First-principles data

Within PBEsol, MgGeN2 [P3m1] (-0.5% biaxial strain in the (0001) plane) (remark: doubtful: the gap is so narrow that the bands may be inverted) is found to have an average electron effective mass of 0.11 m_0.
Within GLLB-SC, hexagonal Se₃TeW₂ [P6̄m2] (P3m1 atomic arrangement with 15% mixed pairs) is found to have an average electron effective mass of 0.43 m_0.